Simulation summary

r2SCAN+rVV10 predicts that ScGe$_{3}$BiTe$_{6}$ [R3m] has a lattice parameter along the a axis of 4.170 Å, a length of lattice vector c of 65.01 Å, a D$_{calc}$ of 6.296 g cm⁻³, an average nearest-neighbor distance ⟨d$_{NN}$⟩ of 2.869 Å, a minimum first-shell coordination distance d$_{min}$ of Ge of 2.787 Å and a longest Ge–neighbour distance in the first coordination sphere of 2.811 Å. r²SCAN gives intermetallic CaCoNi$_{2}$Ga$_{4}$ [R$\bar{3}$m] (biaxial ε$_{∥}$ = -1.5%, (10$\bar{1}$0) plane) a lattice parameter along the a axis of 4.025 Å, a length of lattice vector c of 26.58 Å, a D$_{calc}$ of 6.712 g cm⁻³, an average nearest-neighbor distance ⟨d$_{NN}$⟩ of 2.506 Å, a minimum first-shell coordination distance d$_{min}$ of Co of 2.462 Å and a longest Co–neighbour distance in the first coordination sphere of 2.482 Å. r2SCAN+D3(BJ) predicts that AuSe$_{2}$Br$_{6}$ [P$\bar{1}$] (external pressure of 1 GPa) has a lattice parameter along the a axis of 4.128 Å, a cell length b of 7.611 Å, a length of lattice vector c of 8.711 Å, a D$_{calc}$ of 5.303 g cm⁻³, an average nearest-neighbor distance ⟨d$_{NN}$⟩ of 2.406 Å and a minimum first-shell coordination distance d$_{min}$ of Br of 2.332 Å. HSE gives the sodium niobium sulfide NaNbS$_{2}$ [P$\bar{6}$m2] (biaxial ε$_{∥}$ = -2%, (0001) plane) a lattice parameter along the a axis of 3.317 Å, a length of lattice vector c of 7.221 Å, a D$_{calc}$ of 4.344 g cm⁻³, an average nearest-neighbor distance ⟨d$_{NN}$⟩ of 2.556 Å, a minimum first-shell coordination distance d$_{min}$ of S of 2.474 Å and a longest S–neighbour distance in the first coordination sphere of 2.474 Å. r²SCAN predicts that W2Co2NiRh [C2] (-1.6% biaxial strain in the (001) plane) has a lattice parameter along the a axis of 4.411 Å, a cell length b of 7.797 Å, a length of lattice vector c of 4.520 Å, a D$_{calc}$ of 14.46 g cm⁻³, an average nearest-neighbor distance ⟨d$_{NN}$⟩ of 2.539 Å and a minimum first-shell coordination distance d$_{min}$ of Co of 2.528 Å. r2SCAN+D3(BJ) predicts that TaMo$_{3}$Se$_{6}$Te$_{2}$ [Cm] (+2% uniaxial deformation along [100]) has a lattice parameter along the a axis of 27.65 Å, a cell length b of 3.392 Å, a length of lattice vector c of 5.880 Å, a D$_{calc}$ of 7.392 g cm⁻³, an average nearest-neighbor distance ⟨d$_{NN}$⟩ of 2.572 Å and a minimum first-shell coordination distance d$_{min}$ of Mo of 2.531 Å. r²SCAN gives CdCu7O8 [P3m1] (-1% biaxial strain in the (0001) plane) a lattice parameter along the a axis of 3.132 Å, a length of lattice vector c of 21.88 Å, a D$_{calc}$ of 6.120 g cm⁻³, an average nearest-neighbor distance ⟨d$_{NN}$⟩ of 1.929 Å, a minimum first-shell coordination distance d$_{min}$ of Cd of 2.162 Å and a longest Cd–neighbour distance in the first coordination sphere of 2.181 Å. GGA-PBEsol predicts that the europium copper silicide EuCu$_{2}$Si$_{2}$ [I4/mmm] (external pressure of 16 GPa) has a lattice parameter along the a axis of 3.854 Å, a length of lattice vector c of 9.561 Å, a D$_{calc}$ of 7.840 g cm⁻³ and an average nearest-neighbor distance ⟨d$_{NN}$⟩ of 2.421 Å. In experiments on EuCu2Si2 (ThCr2Si2 type, I4/mmm) at ambient pressure, a = 4.055, c = 9.918 Å (powder, 300 K, X-ray diffraction). r²SCAN predicts that W$_{3}$Ti$_{2}$Si$_{2}$C$_{7}$ [R3m] (external pressure of 1.5 GPa) has a lattice parameter along the a axis of 3.190 Å, a length of lattice vector c of 57.89 Å, a D$_{calc}$ of 7.688 g cm⁻³, an average nearest-neighbor distance ⟨d$_{NN}$⟩ of 1.963 Å, a minimum first-shell coordination distance d$_{min}$ of W of 1.980 Å and a longest W–neighbour distance in the first coordination sphere of 2.085 Å. r²SCAN gives CaPdBN [P4/nmm] (biaxial ε$_{∥}$ = +1%, (110) plane) a lattice parameter along the a axis of 3.780 Å, a length of lattice vector c of 7.684 Å, a D$_{calc}$ of 5.182 g cm⁻³, an average nearest-neighbor distance ⟨d$_{NN}$⟩ of 1.858 Å, a minimum first-shell coordination distance d$_{min}$ of B of 1.367 Å and a longest B–neighbour distance in the first coordination sphere of 1.367 Å. In experiments on unstrained CaPdBN (tetragonal, P4/nmm), a = 3.774, c = 7.609 Å. r²SCAN gives Sn (tin) [Pm$\bar{3}$n] a lattice parameter along the a axis of 6.061 Å, a D$_{calc}$ of 7.083 g cm⁻³ and an average nearest-neighbor distance ⟨d$_{NN}$⟩ of 3.120 Å. Experimentally, Sn (white tin, I41/amd) has a density of 7.3 g/cm³ (293 K). GGA-PBEsol predicts that intermetallic Zr$_{5}$PtFe$_{4}$ [P4/mmm] (magnetic ordering: ferromagnetic) has a lattice parameter along the a axis of 3.154 Å, a length of lattice vector c of 16.01 Å, a D$_{calc}$ of 9.118 g cm⁻³ and an average nearest-neighbor distance ⟨d$_{NN}$⟩ of 2.727 Å. r²SCAN predicts that the strontium bismuth fluoride SrBiF$_{6}$ [R$\bar{3}$m] (external pressure of 8 GPa) has a lattice parameter along the a axis of 7.096 Å, a length of lattice vector c of 7.430 Å, a D$_{calc}$ of 6.314 g cm⁻³, an average nearest-neighbor distance ⟨d$_{NN}$⟩ of 2.166 Å and an average Sr-site bond length (12 nearest neighbors) of 2.657 Å. r2SCAN+D3(BJ) predicts that urea phase IV (CH$_{4}$N$_{2}$O) (external pressure of 0.5 GPa) (remark: doubtful) has a lattice parameter along the a axis of 3.663 Å. r²SCAN predicts that intermetallic W$_{2}$Pt$_{2}$AlCu [P2$_{1}$/m] (biaxial ε$_{∥}$ = -1%, (001) plane) has a lattice parameter along the a axis of 5.408 Å, a cell length b of 2.719 Å, a length of lattice vector c of 11.88 Å, a D$_{calc}$ of 16.12 g cm⁻³, an average nearest-neighbor distance ⟨d$_{NN}$⟩ of 2.636 Å and a minimum first-shell coordination distance d$_{min}$ of W of 2.697 Å. GGA-PBEsol gives intermetallic Fe$_{2}$Pt$_{3}$Ni$_{2}$ [Cm] a lattice parameter along the a axis of 8.700 Å, a cell length b of 2.672 Å, a length of lattice vector c of 7.785 Å, a D$_{calc}$ of 14.99 g cm⁻³, an average nearest-neighbor distance ⟨d$_{NN}$⟩ of 2.531 Å and a lattice parameter β (conventional cell) of 94.59 deg.